Calculated properties

Crystal	Space group	Case	Method	Remark	DOS within ~0.4 eV of EF [states/eV per atom]
Pd6Cu2Ge	C2/m	bismuth-for-germanium substitution, 1 out of 4	DFT-PBEsol	-	0.595
beta-Ti3Au	-	indium-for-titanium substitution, 1 out of 24	DFT-HSE06	-	0.672
Au4Ag7	P-6m2	cadmium-for-gold substitution (11-fold site), 1 out of 16	MS-B86bl	-	0.286
Nb4PtRh11	I4/mmm	-	DFT-r2SCAN	doubtful: the average over energy may be far from the value at the Fermi level itself, and can even change the other way	0.576
La3PSe2	Immm	neutral missing phosphorus atom, 30-site supercell	DFT-PBEsol	-	0.552
Ti5Te	Cmmm	neutral missing titanium atom (site 2 of 3), 36-site supercell	DFT-HSE06	-	0.803
Mg3Cu2Zn2P4	P-3m1	arsenic-for-phosphorus substitution (3-fold site), 1 out of 12	r²SCAN+SOC	-	0.050
MgNiAu6	P4/mmm	neutral Mg-on-Au antisite (site 1 of 2), 32-atom cell	DFT-r2SCAN	-	0.425